Calculated properties

## ZrSiO4 [I41/amd], neutral Si vacancy, Si-rich
r²SCAN results
defect formation energy: 13.5 eV

## hexagonal ScAuGe [P6_3mc, No. 186]
r²SCAN results
density: 9.33 g/cm³
energy above competing phases: -51 meV/atom
cohesive energy: 4.56 eV/atom
states at Fermi level: 0.14 per eV per atom

## cubic CeNiPb [F-43m, No. 216], (111) surface, no spin
r²SCAN results
remark: may be polar
surface energy: 1.4 J/m2

## orthorhombic Mg4TeSe2S [Pmn2_1, No. 31], (010) surface
r²SCAN results
surface energy: 0.5 J/m2